DFT results

Calculations on orthorhombic ZrGeHf$_{4}$O$_{12}$ (space group I222) with DFT-r2SCAN yield a mean distance from Zr to its 4 nearest neighbours of 1.959 Å.